Simulation summary

Formula	System	Theory	Remark	Polar displacement at the film center normalized to the bulk value (along the bulk polar direction) [%]	Magnitude of the in-plane cation–anion polar displacement at the film center [Å]	Absolute out-of-plane polar displacement of the cations with respect to the anions at mid-film [Å]
vacuum-separated ZrO₂ (010) slab containing 6 cation planes and constructed from the non-centrosymmetric orthorhombic structure (space group Pca2_1)	polar axis: c, adsorbed H₂O: 4 per face, cell area: 27 Å²	r2SCAN+rVV10	not checked against measurements	109	0.315	0.000